wurtzite AlN (P63mc), Li on Al's site next to Y on Al's site, charge -1, spin 1/2, about Cs symmetry, nucleus: Al with 4 N at 1.84 to 1.91 Å, 4.67 Å from the atom with the most spin, mean of 2 alike | HSE06 | quadrupole coupling eQVzz/h of ²⁷Al: -3.85 MHz | field-gradient asymmetry η: 0.26 | net spin on the atom (in its Voronoi cell): 0.003 electrons | net p spin on the atom (in its PAW sphere): 0.001 electrons | net d spin on the atom (in its PAW sphere): 0.001 electrons
amorphous In-Zn-O with In:Zn = 1:5, Zn atom (bonded to 4 O; 2.91 Å from the defect) at interstitial H (charge -1; as H on metal; nearest metals In at 1.8 Å, Zn at 2.7 Å, In at 2.8 Å, Zn at 2.9 Å and Zn at 2.9 Å) | r2SCAN (remark: such values missed their lab check; a learned potential made the glass; usually not the lowest form at this charge; includes a lasting rearrangement of the glass) | quadrupole coupling C_Q of ⁶⁷Zn: 7.3 MHz | field-gradient asymmetry η: 0.41